Calculated properties

Crystal  Symmetry  Case  Theory  Remark  Result
Au-Cu-In-Bi compound Au2Cu2InBi  I4mm  -  MACE-MPA-0 (machine-learned potential)  -  V/N 19.7 Å^3/atom
PbZnS2  P3m1  -  HSE06@PBE  -  calculated E_gap 1.51 eV
Mg5S4Se  I4/mmm  -  DFT-LDA  -  V/N 17.5 Å^3/atom
yttrium orthoaluminate  P63/mmc  lattice fixed to that of InAlO3  DFT (PBEsol)  -  mean NN distance 1.922 Å; mean distance between the yttrium site and the 6 closest atoms 2.194 Å
WSeTe  P-3m1  P-3m1-ordered, unlike-pair fraction 10%  HSE06 hybrid DFT  -  calculated E_gap 0.95 eV
GeSb2SeTe3  R3m  -2.4% strain applied along the [0001] axis  DFT (PBEsol)  -  V/N 27.5 Å^3/atom
Co-Cu-Al compound CoCuAl2  R3m  -  DFT (PBEsol)  -  c-axis Drude plasma frequency 5.598 eV; ⟨ρλ⟩ (orientational average) 8.891 10⁻¹⁶ Ω m²; product of resistivity and electron mean free path in the ab plane 8.977 10⁻¹⁶ Ω m²; ρ_0λ along c 8.724 10⁻¹⁶ Ω m²
In2AlPAs2  P3m1  -  DFT (PBE)  -  V/N 26.4 Å^3/atom
yttrium scandium gallium nitride Y6ScGaN8  R-3m  -  LDA (VWN)  -  calculated E_g^dir 0.778 eV
C5Si9  R3m  -  PET-OMAD-S (machine-learned potential)  -  formation enthalpy 0.42 eV atom⁻¹
In2Ni3PBr  R3m  under biaxial strain of +1% in the (0001) plane  r2SCAN meta-GGA  -  D(E) averaged from about 0.2 eV below to about 0.2 eV above E_F 0.421 states/eV per atom
iridium silicide Ir2Si  P63/mmc  -  WC  -  D(E) averaged from about 0.2 eV below to about 0.2 eV above E_F 0.492 states/eV per atom
BP2N  Pmm2  -  DFT (PBE)  -  V/N 10.7 Å^3/atom
cadmium mercury telluride Cd4HgTe5  R3m  under biaxial strain of +1.6% in the (0001) plane  Stillinger-Weber (force field)  -  V/N 34.6 Å^3/atom
InGa2N3  P3m1  -  PET-MAD-S 1.6 (machine-learned potential)  -  arithmetic mean of the Voigt and Reuss shear moduli 81.66 GPa; isotropic Young's modulus in the Voigt–Reuss–Hill (VRH) scheme 210.7 GPa; elastic constant C11 295.7 GPa; elastic constant C12 105.5 GPa; elastic constant C13 86.67 GPa; elastic constant C33 356.1 GPa
Cd8S3Se5  C2/m  -  HSE06 hybrid DFT  -  calculated E_g^dir 0.593 eV
molybdenum rhenium tin sulfide MoReSn2S8  Pmm2  [001] axis strained by +1%, remaining dimensions unchanged  DFT-LDA  -  D(E) averaged from about 0.4 eV below to about 0.4 eV above E_F 0.362 states/eV per atom
Cd-Mg compound CdMg  P-6m2  -  DFT (PBE)  -  incompressibility 42 GPa
Hf3InN4  Pm-3m  -  MACE-MPA-0 (machine-learned potential)  without LO-TO splitting  maximum zone-center phonon frequency (no LO-TO splitting) 390 cm⁻¹
HfO2  P42/nmc  +0.5% biaxial strain in the (001) plane  PET-OMAD-S (machine-learned potential)  -  E(ε) − E(0) 0.945 meV per atom; average in-plane stress (σ_xx + σ_yy)/2 (tensile > 0) 2.766 GPa
SnSiO4  Cmmm  (001)-plane biaxial strain: -3%, cell clamped out of plane  PET-OMat-S (machine-learned potential)  -  E(ε) − E(0) 30.29 meV per atom; average in-plane stress (σ_xx + σ_yy)/2 (tensile > 0) -17.25 GPa
GdFe4C4  P42/n  -  PBE+U  -  highest spin moment of any atom 6.900 μ_B
Ti2SrB2O7  R32  -  SCAN  -  highest spin moment of any atom 0.917 μ_B
hafnium zirconium titanium nitride Hf2Zr2TiN5  R-3m  under biaxial strain of +1% in the (0001) plane  SevenNet-l3i5 (machine-learned potential)  -  E(ε) − E(0) 2.964 meV per atom; average in-plane stress (σ_xx + σ_yy)/2 (tensile > 0) 4.079 GPa